Simulation summary

Formula & System & Method & Remark & Result \\
\hline
regular indium–oxygen bond near the interface of amorphous SiO2 deposited on amorphous InGaZnO4 (model 2) & 0.4 Å into the amorphous SiO2 from interface 1, total charge 0, reaction: among the atoms of In-O + HCl, a step that breaks In-O, In-O and In-O and forms In-O, In-O, In-Cl and Zn-O & HISS + transition-state theory with a kT/h prefactor & one path at one site in one model; a more direct path may be much lower; an end point may not be fully relaxed; may include a change elsewhere in the stack; more than one step, with one saddle converged; not checked against measurements & log10 of the forward rate per second (at 125 °C) 3.7; log10 of the forward rate per second (at 400 °C) 7.7 \\
regular hafnium-oxygen bond near the interface of amorphous HfO2 on amorphous In2O3 & 2.0 Å into the amorphous HfO2 from interface 1, total charge 0, reaction: among the atoms of Hf-O + HF, a step that breaks In-O, In-O, In-O, In-O, In-O, Hf-O, Hf-O, Hf-F, Hf-O, Hf-O and Hf-F and forms In-O, In-O, In-O, In-O, Hf-O, Hf-O, Hf-F, Hf-F, Hf-O and Hf-O & r2SCAN+rVV10 + transition-state theory with a kT/h prefactor & one path at one site in one model; a more direct path may be much lower; may include a change elsewhere in the stack; not checked against measurements & log10 of the forward rate per second (at 125 °C) -4.9; log10 of the forward rate per second (at 400 °C) 2.6; log10 of the reverse rate per second (at 125 °C) 1.9; log10 of the reverse rate per second (at 400 °C) 6.6 \\